Calculated properties

Calculations on the reaction O-Hf(NEtMe)3* + HCOOH → O-Hf(NEtMe)2(O2CH)* + HNEtMe (co-reactant's ligand exchange; following O-H* + Hf(NEtMe)4 → O-Hf(NEtMe)3* + HNEtMe; the grafted Hf is bonded to one O and one OH of the surface) on α-cristobalite SiO2(101) with 4.9 single silanols per nm² (1.63 nm² cell) with rev-vdW-DF2//r²SCAN+rVV10 (remark: r2SCAN+rVV10 missed its lab check on barriers; a higher saddle may lie on the way; a lower path may exist; other bonds change too; the saddle may be that of another motion) yield a reverse barrier from the adsorbed products of 1.42 eV.